Computed values

Compound; Case; Method; Remark; Harmonic wavenumber [cm-1]
alpha-cristobalite SiO₂ (101) surface carrying 4.9 × 10¹⁴ single silanols/cm²; "band of the skeletal bend at SiH bonded to two N and O (mixed with the skeletal bend at N bonded to two C, Hf and Si; one mode per cell) at the reacting site after the step Hf-O-H* + SiH(NMe2)3 → Hf-O-SiH(NMe2)2* + HNMe2 (earlier: HfCl4 binds at O-H and loses Cl as HCl, then H2O replaces the grafted group's Cl with OH, releasing HCl (three times)), slab model with a cell area of 1.6 nm²"; PBEsol; "such values missed their lab check in r2SCAN+rVV10; the product may have lower forms"; 460